First-principles data

Formula	Space group	Theory	Shear modulus G [GPa]	Young's modulus E [GPa]	experimental value
CuAlS2	Pmc21	DFT (r2SCAN)	37	98	-
Be4AlO4N	R-3m	DFT (r2SCAN)	177	423	-
Ni2PtO4	Cmmm	r2SCAN+U	69	179	-
Ti3Mn3GeSi2	P-6	DFT (r2SCAN)	86	208	-
In2S	P63/mmc	r2SCAN+rVV10	16	42	-
RbBC7	P-6m2	r2SCAN+rVV10	64	161	-
YMnCoSi2	P4/nmm	DFT (r2SCAN)	91	218	-
VCoP2	P-3m1	DFT (r2SCAN)	92	226	-
cubic FeGe	-	DFT (r2SCAN)	66	164	-
RbK3(SeS)(CO3)	P3m1	DFT (r2SCAN)	10	27	-
CdGa6GeAs8	F-43m	DFT (r2SCAN)	38	96	-
PbSc2O2	I4/mmm	DFT (r2SCAN)	30	80	-
full-Heusler Ba2HgSn	-	r2SCAN+rVV10	20	49	-
Mn3IrB	Pm-3m	DFT (r2SCAN)	65	166	-
Th3Ga2S2	R-3m	DFT (r2SCAN)	54	139	-
Fe2TiO5	Cmcm	DFT (r2SCAN)	70	187	-
Ti2RuO6	P21/c	r2SCAN+U	106	276	-
MnTa7Nb8S8	P4mm	r2SCAN+rVV10	72	176	-
Zn2V2O7	P-1	DFT (r2SCAN)	28	74	-
NiCoV2O7	Cc	r2SCAN+U	32	86	-
In2Cr2O7	C2/m	r2SCAN+U	51	137	-
Li16CuTi5Nb2Si8O39(O2)	P1	DFT (r2SCAN)	52	132	-
zinc-blende BP	F-43m	DFT (r2SCAN)	174	388	shear modulus = 136 GPa, Young's modulus = 324 GPa
A15 V3Ni	-	DFT (r2SCAN)	105	269	-
Ba6Si2OS	C2/m	r2SCAN+rVV10	13	35	-
CsBaAs	F-43m	DFT (r2SCAN)	5	14	-
AlBN2	I-42d	DFT (r2SCAN)	191	466	-
ScAl2Mo3O9	P-3	r2SCAN+U	91	238	-
FeCo3	P4/mmm	DFT (r2SCAN)	108	275	-
LiTlRhMo2O3(PO4)3	P21/m	r2SCAN+U	59	151	-
Ni4Pd13Sn3	P4mm	DFT (r2SCAN)	61	165	-
AlBrF4	P21/c	DFT (r2SCAN)	33	77	-